* Au4MnHf in P4/mmm, at 8 GPa: HSE12s mean atomic volume 17.1 A^3/atom
* Ga2Cu6N in Fm-3m: r²SCAN-L mean atomic volume 12.3 A^3/atom
* NbRhO4 in Cmmm: DFT (PBEsol) mean atomic volume 11.0 A^3/atom
* Zn3Au2IrZr3 in P-62m: BEEF-vdW mean atomic volume 18.1 A^3/atom